DFT results

| formula | symmetry | theory | cell volume per atom [Å³/atom] |
|---|---|---|---|
| lanthanum titanium aluminum oxide (LaTiAl2O6) | P4/mmm, tetragonal | MACE-MPA-0 (machine-learned potential) | 10.4 |